According to HSE, a neutral vacancy on the C sublattice in CoCsC4O4 [No. 82] (40-atom simulation cell) has a calculated widest gap near the Fermi level of 3.738 eV, a calculated gap between filled and empty levels of 3.738 eV, a net spin moment of the cell of 2 μB and a largest spin moment on one atom of 1.700 μB.